Simulation summary

With r²SCAN, we obtain for Ge-doped Cu Σ5 (210)[001] symmetric tilt grain boundary (fcc) (solute in its most stable interstitial site, area per solute 0.86 nm²) (remark: this method missed its lab check) a segregation energy from a substitutional site in bulk Cu (negative if bound) of 0.09 eV.